DFT results

When the lithium–zinc complex (LiAl–ZnAl) in AlN (ground-state structure at each charge state q) is calculated with DD-r²SCAN (remark: the spin is unsure; its two charges lie on unlike sites or axes; not checked against measurements), the (0/-1) thermodynamic transition level above the valence band edge is 1.43 eV, the linear pressure coefficient of ε(0/-1) − E<sub>VBM</sub> is -1 meV/GPa and the pressure dependence of the (0/-1) level depth below E<sub>C</sub>, d(E<sub>C</sub> − E<sub>T</sub>)/dP is 45 meV/GPa.
When low-density amorphous InGaZnO<sub>4</sub> (4.75 g/cm³) with one O atom replaced by F (parent site O, CN = 3: Ga (1.80 Å), Zn (1.91 Å), Zn (2.10 Å)) is calculated with r²SCAN (remark: a learned potential made the glass; not checked against measurements; one site in one model), the Fermi level, counted upwards from the conduction band minimum, at which the ion takes two electrons and parts into a neutral O vacancy and a distant ion (charge +1) is 0.36 eV.
We ran harmonic transition-state theory on optB88-vdW//rev-vdW-DF2 on the reaction Co(acac)2* + H* → Co(acac)* + Hacac* on Co/Si-terminated CoSi2(110) (Hacac: acetylacetone (enol), acac: acetylacetonate) (remark: the same calculation in rev-vdW-DF2 missed its lab check on barriers; a lower path, on which other bonds change too, may exist; only an estimate, as no saddle converged) and found that its log10 of the forward rate constant in site⁻¹ s⁻¹ at 200 °C and unit coverages is -9.0, its log10 of the forward rate constant in site⁻¹ s⁻¹ at 300 °C and unit coverages is -5.1, its log10 of the forward rate constant in site⁻¹ s⁻¹ at 400 °C and unit coverages is -2.3 and its log10 k<sub>b</sub> (s⁻¹ per site, unit coverages) at 300 °C is -11.8.
We ran r²SCAN on an O atom (neighbours Ga at 1.81 Å (which has 4 O), In at 2.08 Å (5 O), In at 2.15 Å (6 O); 2.93 Å from the defect) at an O vacancy holding one H (charge -1; as H on metal; the missing O was bonded to 1 In, 2 Ga and 1 Zn; nearest metals Zn at 2.1 Å, In at 2.2 Å, Ga at 2.2 Å, Ga at 2.8 Å and Zn at 3.1 Å) in In-Ga-Zn oxide (amorphous, 1:4:1 metal atomic ratio) (remark: such values missed their lab check; a learned potential made the glass; it may ionize in a larger cell; metals trap two of the electrons, and in HSE06 such forms are almost never as stable as charge +1) and found that its C_Q(¹⁷O) is 3.14 MHz and its electric-field-gradient (EFG) asymmetry η is 0.69.
We ran rev-vdW-DF2 on the elementary step CH<sub>3</sub>CH<sub>2</sub>CH<sub>2</sub>CH* + * → CH<sub>3</sub>CH<sub>2</sub>CH<sub>2</sub>C* + H* on Rh(100) (remark: this method missed its lab check) and found that its forward activation barrier from the adsorbed reactant is 0.03 eV.
We ran LAK on r²SCAN geometries on an In atom (bonded to 6 O at 2.08 to 2.34 Å) in amorphous indium-gallium oxide (3:1 In:Ga) (pristine, quenched model 6) (remark: such values missed their lab check, which had only other elements; a learned potential made the glass) and found that its C_Q(¹¹⁵In) is 114 MHz.
We ran rev-vdW-DF2 on SiCl<sub>3</sub> on Ni-terminated δ-Ni<sub>2</sub>Si(100) (b < a < c setting) with 5.7 SiCl nm⁻² preadsorbed (in-plane cell area 1.05 nm²) (remark: the layer rearranges into a higher form than its reference, and a lower one may exist) and found that its sum of net atomic Bader charges over the adsorbate is -0.13 e, its change in work function due to adsorption is 0.14 eV and its top harmonic vibrational frequency of the adsorbed species is 497 1/cm.
When the aqueous oxidation of the Si-Si bond of Si(OH)3-SiH2BH3⁻ (a cluster model of boron-doped silicon) by peracetic acid (3 additional explicit water molecules, 1 M etchant, stepwise oxidation) is calculated with LC-ωPBE-D3(BJ)/SMD//B3LYP-D4 (remark: this method missed its lab check; in ωB97M-V/SMD it lies below a neighboring minimum, so is no barrier from that side), the TS2 free energy referenced to the free reactants (H-transfer step, T = 25 °C) is 80.6 kJ/mol.
When solid Cu(C5H2F7N2)2 (C5H2F7N2 has SMILES N=C(C(F)=C([NH-])C(F)(F)F)C(F)(F)F) (molecular crystal, sp. gr. P21/c, Z(primitive) = 4) is calculated with r²SCAN-D4//rev-vdW-DF2 (remark: the same calculation in rev-vdW-DF2 missed its lab check on differences between like compounds), the ΔH<sub>subl</sub> at T = 298 K is 118.4 kJ/mol.
When a tellurium-site vacancy (VTe) in CdTe (charge +2, atom: Cd with 3 Te at 2.76 Å, 3.6 Å from the defect) is calculated with HSE06 ΔSCF on r²SCAN geometries (remark: such values missed their lab check, which had only other elements), the Cd 3d core-level shift relative to the perfect crystal is 0.98 eV.
We ran GGA-PBEsol on the band of the antisymmetric C-H stretch of CH3 bonded to C (4 modes per cell) at the reacting site after the step O-SiMe3* + SiH2(NEt2)2 → O-SiH2(NEt2)* + SiMe3(NEt2) (earlier: SiMe3(NMe2) binds at O-H and loses NMe2 as HNMe2) on hydroxylated (101) face of α-cristobalite SiO<sub>2</sub> with 4.9 OH nm⁻² present as single silanols (in-plane cell area of 1.6 nm²) (remark: not checked against measurements; the product may have lower forms; rough, from few k-points) and found that its IR band intensity per simulation cell (sum over both field directions parallel to the surface) is 47 km/mol.
When the band of the umbrella of CH3 bonded to Mg and Si (one mode per cell) at the reacting site after the step SiMe3(NMe2) → SiMe3* + NMe2* on bare MgO(100) (1.4 nm² cell) is calculated with r²SCAN+rVV10 (remark: such values missed their lab check in r2SCAN+rVV10; the product may have lower forms), the ω<sub>harm</sub> is 1245 1/cm and the harmonic band position after H → D exchange is 976 1/cm.
We ran HISS on a V_O filled by two H in amorphous Ga-Zn-O, Ga:Zn = 1:5 (avg. over sites) (remark: a learned potential made the glass; not checked against measurements) and found that its (+2/0) thermodynamic transition level below the conduction band edge is 0.40 eV and its (+2/0) charge transition level below the conduction band minimum, after any downhill hop in each charge state is 0.41 eV.
We ran PBEsol (partly with r²SCAN force constants) + T-matrix and Boltzmann transport on cadmium at the silicon position (CdSi) in β-Si<sub>3</sub>N<sub>4</sub> (space group P6<sub>3</sub>/m, No. 176) (defects of charge -2 at 1×10²⁰ cm⁻³, 300 K, single-mode relaxation time approximation, no scattering by free electrons or holes) (remark: the same calculation in r2SCAN missed its lab check on dopants that give free carriers; the defect's scattering is probably a little low; this method makes the pure crystal's conductivity far too high) and found that its vibrational frequency below which modes carry 50% of the phonon heat flux is 4.7 THz and its MFP below which phonons contribute 50% of the lattice thermal conductivity is 35 nm.
We ran r²SCAN ΔSCF on r²SCAN+rVV10 geometries on an O atom (in CO; bonded to C) of the adsorbed product of the step CoCp(CO)2 → Co(C5H5)(CO)* + CO* on adsorbate-free Ni(111) (adsorbate coverage of 1.20 per nm²) (remark: not checked against measurements; the product may have lower forms) and found that its E<sub>B</sub>(O 1s) plus adsorbate-free surface work function, minus E<sub>B</sub> of O bonded to C in gaseous CoCp(CO)2 is -3.32 eV, its initial-state part of the O 1s shift (relative to O bonded to C in gaseous CoCp(CO)2, after adding the adsorbate-free surface's work function) is -0.14 eV and its final-state (screening) part of the O 1s shift (relative to O bonded to C in gaseous CoCp(CO)2, after adding the adsorbate-free surface's work function) is -3.18 eV.
We ran TASK on N on Si's site near the interface of pseudomorphic Si0.75Ge0.25 on Si(001) (3.7 Å into the Si from interface 1, at a site bonded to 4 Si) (remark: one site in one model; one charge is only metastable; the same calculation in HSE06 missed its lab check) and found that its thermodynamic charge-state transition energy (+1/0) from the valence band top of Si<sub>0.75</sub>Ge<sub>0.25</sub> is -0.11 eV.
We ran r²SCAN-D4/SMD//B3LYP-D4 with no outer waters on [Cu(C<sub>2</sub>H<sub>3</sub>O<sub>2</sub>)<sub>2</sub>(H<sub>2</sub>O)<sub>3</sub>](aq) + C<sub>2</sub>H<sub>3</sub>O<sub>2</sub>⁻(aq) ⇌ [Cu(C<sub>2</sub>H<sub>3</sub>O<sub>2</sub>)<sub>3</sub>(H<sub>2</sub>O)<sub>2</sub>]⁻(aq) + H<sub>2</sub>O (ligand, in any protonation state: acetate) (remark: the same calculation in ωB97M-V/SMD missed its lab check; the method's mean absolute error on like measurements is 10.1 log units) and found that its base-10 logarithm of the binding constant K at 25 °C is 4.8.
We ran r²SCAN on HSE06 geometries on the silicon–silicon complex (SiZr–SiZr) in baddeleyite (ZrO<sub>2</sub>) (charge +1, spin 1/2, about C1 symmetry, nucleus: O with 2 Si at 1.66 to 1.88 Å and 1 Zr at 2.37 Å, 4.26 Å from the atom with the most spin) and found that its Voronoi atomic spin population ρ is 0.026 electrons.
We ran r²SCAN on an O atom (bonded to 1 In, 1 Ga and 2 Zn; 3.38 Å from the defect) at interstitial H (charge +1; as a hydroxyl; nearest metals In at 2.4 Å, Zn at 2.4 Å, Zn at 2.5 Å, Zn at 2.6 Å and Zn at 2.7 Å) in In-Ga-Zn oxide (amorphous, 2:1:3 metal atomic ratio) (remark: not checked against measurements; a learned potential made the glass; without the cell's charged background, about 0.2 eV higher per unit of positive charge; with the core hole its sign may differ) and found that its O 1s binding energy shift in the initial-state approximation, relative to the O mean in the pristine film is 0.89 eV and its O 1s BE shift (initial state only, same atom, defective minus pristine) is 0.17 eV.
We ran r²SCAN on an O atom (bonded to 4 In; 3.28 Å from the defect) at an O vacancy (charge +2; the missing O was bonded to 1 In and 2 Zn; nearest metals In at 2.2 Å, Zn at 2.3 Å, Zn at 2.5 Å, In at 3.2 Å and In at 3.7 Å) in amorphous indium-zinc oxide (5:1 In:Zn) (remark: such values missed their lab check; a learned potential made the glass) and found that its C_Q(¹⁷O) is 3.14 MHz and its electric-field-gradient (EFG) asymmetry η is 0.76.
We ran transition-state theory on PBEsol with r²SCAN+rVV10's prefactor on a single Au adatom supported on a MoTe<sub>2</sub> monolayer sheet (remark: the same calculation in r2SCAN+rVV10 missed its lab check on barriers) and found that its rate constant k<sub>hop</sub>(25 °C) per path, easiest direction is 4.1e+09 s⁻¹, its rate constant k<sub>hop</sub>(100 °C) per path, easiest direction is 1.3e+10 s⁻¹ and its rate constant k<sub>hop</sub>(250 °C) per path, easiest direction is 5.3e+10 s⁻¹.
When Mg on Ge's site in α-quartz GeO2 (space group P3121) (net spin 0 μB at charge 0 and 1 μB at charge -1, in a metastable form at charge -1) is calculated with DD-r²SCAN (remark: it has rearranged away from the named sites), the (0/-1) thermodynamic transition level above the valence band edge is 6.68 eV and the (0/-1) thermodynamic transition level below the conduction band edge is 1.14 eV.
When arsenic at the sulfur position (AsS) in stibnite Sb<sub>2</sub>S<sub>3</sub> (Wyckoff position 4c, coordinated by 3 Sb at an average distance of 2.72 Å) is calculated with r²SCAN+rVV10 with HSE06 band edges (remark: an unsure finite-size correction; this method missed its lab check), the (+5/-1) thermodynamic transition level above the valence band edge is 0.64 eV and the (+5/-1) thermodynamic transition level below the conduction band edge is 1.19 eV.
We ran optB88-vdW//rev-vdW-DF2 on the elementary step BHF* + * → BH* + F* on Pt(111) (remark: not checked against measurements) and found that its ΔE<sub>rxn</sub> (species adsorbed separately) is 1.09 eV.